[transition-state theory on optB88-vdW//r²SCAN+rVV10] clean (100) surface of TiN, reaction Hf(NMe2)4 → C8H23HfN4* + H* (by C-H scission, on the surface's metal atoms; Hf(NMe2)4 = tetrakis(dimethylamido)hafnium) at a full inhibitor layer of bis(dimethylamino)dimethylsilane (bound by SiMe2(NMe2)2 → SiC4H12N* + C2H6N*; 1.1 per nm²), less one molecule per cell,, 1.78 nm² cell, gas at 10 Pa (remark: not checked against measurements; no path to this product was searched; with estimated vibrations): lg(k_rev/s⁻¹), T = 250 °C = -3.4
[DD-PBE0] substitutional nitrogen impurity (N_O) in an amorphous oxide of In and Ga in the atomic ratio 1:1, at an O site originally bonded to Ga at 1.81 Å, In at 2.05 Å, In at 2.21 Å (remark: a learned potential made the glass; not checked against measurements, and a related check on crystals missed; a single hole may be bound too weakly; one site in one model): effective electron–electron correlation energy U = -0.14 eV